Simulation summary

A neutral lithium vacancy (VLi) in I$_{4}$Li$_{2}$Mg in Cmmm (42-atom cell, from the pure elements) was studied in MS-B86bl (remark: doubtful: it includes the strain energy of another functional's geometry), where its E$_{form}$ equals 3.3 eV.

Within r2SCAN, neutral interstitial oxygen (O$_{i}$) in AsCs$_{2}$Li$_{4}$Sb in Pmm2 (32-atom cell, from the pure elements) is found to have an E$_{form}$ of -2.4 eV.

A neutral As vacancy in Al4PAsSb2 in Amm2 (48-atom cell, from the pure elements) was studied in MS-PBEl (remark: doubtful: it includes the strain energy of another functional's geometry), where its E$_{form}$ equals 3.5 eV.

Within PBEsol, a neutral copper-on-nickel antisite (CuNi) (6-fold site) in Co$_{3}$CuNi$_{2}$S$_{8}$ in R3m (28-atom cell, from the pure elements) is found to have an E$_{form}$ of 1.2 eV.